DFT results

At the PBE0-D3(BJ) level, gaseous [HfI4]2 shows a shortest Hf-I distance (centre to ligand) of 2.678 Å, a longest Hf-I distance (centre to ligand) of 3.210 Å, an intrinsic atomic orbital charge on the central Hf of 0.75 e, a Bader charge on the central Hf of 2.08 e and a distance between the two central atoms of 3.772 Å.